DFT results

r2SCAN gives tetragonal Pd-Ni-Ru compound Pd2NiRu5 (I4/mmm) a lowest ω_opt(Γ) (< 0 if imaginary) of 76.55 1/cm.